Calculations on Mg₃Zn₅O₈ (Pm) (biaxially strained by +2% in the (001) plane) with PBE yield an a-axis lattice constant of 5.694 Å, a b lattice parameter of 6.711 Å, a c-axis length of 5.446 Å, a density of 4.211 g cm⁻³, an average nearest-neighbor distance of 1.982 Å and a shortest bond length from Mg to its first coordination sphere of 1.976 Å.